First-principles data

We ran B2GP-PLYP-D3(BJ)//ωB97X-D3(BJ) on the gas-phase ion-pair formation e⁻ + Mo(OMe)4 → Mo(OMe)3⁺ + OCH3⁻ + e⁻ (remark: not checked against measurements; a ground state's spin is unsure) and found that its thermochemical reaction threshold ΔE(0 K) is 8.00 eV.

We ran CCSD(T)//ωB97X-D3(BJ) on dissociative electron attachment to gas-phase SnCl<sub>2</sub>(NH<sub>2</sub>) producing SnCl<sub>2</sub>⁻ and NH<sub>2</sub> (remark: not checked against measurements) and found that its thermochemical reaction threshold ΔE(0 K) is -0.34 eV.

When ion-pair production in the gas phase (e + CoF(OH) → Co(OH)⁺ + F⁻ + e) is calculated with ωB97M-V//ωB97X-D3(BJ) (remark: not checked against measurements), the thermochemical reaction threshold ΔE(0 K) is 10.03 eV.

We ran B2GP-PLYP-D3(BJ)//ωB97X-D3(BJ) on the gas-phase dissociative ionization e⁻ + RhCp(CO)(N2) → Rh(CO)(N2)⁺ + Cp + 2 e⁻ (remark: not checked against measurements) and found that its thermochemical reaction threshold ΔE(0 K) is 11.35 eV.

When the gas-phase DEA process e⁻ + Rh(SiH<sub>3</sub>) → Rh + SiH<sub>3</sub>⁻ is calculated with B2GP-PLYP-D3(BJ)//ωB97X-D3(BJ) (remark: not checked against measurements; a ground state's spin is unsure; an atom's spin-orbit lowering may be too small), the thermochemical reaction threshold ΔE(0 K) is 1.59 eV.

We ran r2SCAN-D4//ωB97X-D3(BJ) on the gas-phase dissociative ionization e⁻ + Ru(chd)(CO) → Ru(CO)⁺ + chd + 2 e⁻ (chd: 1,3-cyclohexadiene) (remark: not checked against measurements) and found that its thermochemical reaction threshold ΔE(0 K) is 10.51 eV.

We ran ωB97M-V//ωB97X-D3(BJ) on the gas-phase reaction e + AlH(NH<sub>2</sub>)<sub>2</sub> → Al(NH<sub>2</sub>)<sub>2</sub> + H⁺ + 2e (remark: not checked against measurements) and found that its thermochemical reaction threshold ΔE(0 K) is 17.28 eV.

We ran CCSD(T)//ωB97X-D3(BJ) on dissociative electron attachment to gas-phase SiH(NSi<sub>2</sub>H<sub>6</sub>) producing SiH⁻ and NSi<sub>2</sub>H<sub>6</sub> (remark: not checked against measurements) and found that its thermochemical reaction threshold ΔE(0 K) is 3.44 eV.